compound  system  functional  ⟨q$_{Bader}$⟩ over 3 As atoms at 3.2 Å from the defect centre [e]  ⟨q$_{Bader}$⟩ over 3 Ga atoms at 3.3 Å from the defect centre [e]  ⟨q$_{Bader}$⟩ over 2 Ga atoms at 4.2 Å from the defect centre [e]  ⟨q$_{Bader}$⟩ over 3 Ga atoms at 5.0 Å from the defect centre [e]  ⟨q$_{Bader}$⟩ over 3 As atoms at 5.2 Å from the defect centre [e]
As1 Ga1  substitutional Mg impurity at the Ga site adjacent to a substitutional Te impurity at the As site, charge state 0  r²SCAN  -0.95  0.65  0.67  0.67  -0.66